First-principles data

monoclinic C2O6RbSb [C2/c, monoclinic]; r2SCAN; nearest neighbours (C–O) 1.23 Å; nearest neighbours (Sb–O) 2.13 Å; nearest neighbours (Rb–O) 2.89 Å
Sr2Rh2Ge [Fdd2]; r2SCAN; nearest neighbours (Rh–Ge) 2.45 Å; nearest neighbours (Sr–Rh) 3.09 Å
triclinic EuO8Se2V [P-1, triclinic]; r2SCAN; nearest neighbours (V–O) 1.63 Å; nearest neighbours (Se–O) 1.66 Å; nearest neighbours (Eu–O) 2.30 Å
cubic double perovskite Sr2CdWO6 [Fm-3m]; r2SCAN; nearest neighbours (W–O) 1.91 Å; nearest neighbours (Cd–O) 2.21 Å; nearest neighbours (Sr–O) 2.91 Å